Simulation summary

Crystal, Case, Theory, Remark, Result
α-cristobalite SiO2(101) with 4.9 single silanols per nm², "reaction O-AlCl2* + H2 → O-AlHCl* + HCl (co-reactant's ligand exchange; following O-H* + AlCl3 → O-AlCl2* + HCl; the grafted Al is bonded to one O and one OH of the surface), 1.63 nm² cell", transition-state theory on HSE06-D3(BJ)//r2SCAN+rVV10, r2SCAN+rVV10 missed its lab check on barriers, log10 of the gas-surface reaction rate per available site (s⁻¹) at a reactant partial pressure of 1 Torr and 100 °C -20.9; log10 of the gas-surface reaction rate per available site (s⁻¹) at a reactant partial pressure of 1 Torr and 200 °C -15.8; log10 of the gas-surface reaction rate per available site (s⁻¹) at a reactant partial pressure of 1 Torr and 300 °C -12.4; log10 of the gas-surface reaction rate per available site (s⁻¹) at a reactant partial pressure of 1 Torr and 400 °C -10.1
clean Si(100)-p(2×2) surface with buckled dimers, "etch step CF3I(g) → CF3 (on 1 Si) + I (on 1 Si) (CF3I breaking its C-I bond), computational cell spanning 1.18 nm² in the surface plane", transition-state theory on r2SCAN+rVV10, not checked against measurements, log10 of the forward rate per vacant site (s⁻¹) from the gas at a reactant partial pressure of 1 Torr and 600 °C 4.1; log10 of the rate constant in s⁻¹ for reaction from the adsorbed state at 25 °C 7.9; log10 of the rate constant in s⁻¹ for reaction from the adsorbed state at 250 °C 10.1; log10 of the rate constant in s⁻¹ for reaction from the adsorbed state at 600 °C 11.3
hydrogen-passivated Ge(100)-2×1 surface with one hydrogen atom on each dimer atom, "etch step (*Ge)2(*GeH)Ge(OH) + H2O(g) → (*Ge)2Ge(OH)2 + *GeH2 (H2O breaking the Ge-Ge dimer bond), computational cell spanning 1.28 nm² in the surface plane", transition-state theory on RPBE//r2SCAN+rVV10, r2SCAN+rVV10 missed its lab check on barriers, log10 of the forward rate per vacant site (s⁻¹) from the gas at a reactant partial pressure of 1 Torr and 25 °C -18.2; log10 of the forward rate per vacant site (s⁻¹) from the gas at a reactant partial pressure of 1 Torr and 250 °C -9.4; log10 of the forward rate per vacant site (s⁻¹) from the gas at a reactant partial pressure of 1 Torr and 600 °C -4.6
"diamond(100)-(2×1):F, one F per dimer carbon atom", "etch step (*C)2(*CF)CF + HF(g) → (*C)2CF2 + *CHF (HF breaking the C-C dimer bond), computational cell spanning 1.01 nm² in the surface plane", transition-state theory on rev-vdW-DF2//r2SCAN+rVV10, r2SCAN+rVV10 missed its lab check on barriers, log10 of the forward rate per vacant site (s⁻¹) from the gas at a reactant partial pressure of 1 Torr and 25 °C -98.7; log10 of the forward rate per vacant site (s⁻¹) from the gas at a reactant partial pressure of 1 Torr and 250 °C -55.3; log10 of the forward rate per vacant site (s⁻¹) from the gas at a reactant partial pressure of 1 Torr and 600 °C -32.2